Computed values

Within r²SCAN ΔSCF on r²SCAN+rVV10 geometries, a C atom (in C7H11NZr; bonded to 3 H and N; one of 2 alike) of the adsorbed product of the step O-H* + O-Zr(C5H5)(NMe2)2* → (O)2Zr(C5H5)(NMe2)* + HNMe2 (earlier: ZrCp(NMe2)3 binds at O-H and loses NMe2 as HNMe2) on hydroxylated monoclinic HfO2(-111) surface (2.3 terminal OH/nm², 2.3 bridging OH/nm²) (surface coverage 0.76 nm⁻²) (remark: its lab check passed, but had no case like this; the product may have lower forms) is found to have a core-level C 1s binding energy (from the vacuum level of the adsorbate-free surface, calibrated to one measured line) of 290.34 eV.
Within r²SCAN ΔSCF on r²SCAN+rVV10 geometries, an F atom (in F3S, which has no bond to the surface; bonded to S; one of 3 alike) of reacted SF6 (split into F3S (with no bond to the surface) and 3 × F (on Cu)) on clean Cu(100) surface (surface coverage 0.99 nm⁻²) (remark: its lab check passed, but had no case like this; other products may be lower; a charge-transfer final state, so the main line may lie higher) is found to have a core-level F 1s binding energy (from the Fermi level, calibrated to one measured line) of 687.48 eV.
gaseous SeH(NiPr2) (name: (diisopropylamido)hydridoselenium) was studied in PBE0-D3(BJ)//ωB97X-D3(BJ) (remark: not checked against measurements; the ion is at best metastable), where its adiabatic ionization energy equals 7.09 eV.
Within r²SCAN on HSE06 geometries, gallium at the titanium position next to aluminum at the titanium position in rutile TiO2 (charge -1, spin 1/2, about C1 symmetry, nucleus: Ti with 6 O at 1.89 to 2.00 Å, 4.45 Å from the atom with the most spin) (remark: this charge is never the stable one; in a test radical the isotropic part was over 25% off the all-electron value) is found to have an isotropic ⁴⁷Ti hyperfine coupling a of -0.60 MHz and an axial ⁴⁷Ti hyperfine coupling b (A∥ = a + 2b) of -0.18 MHz.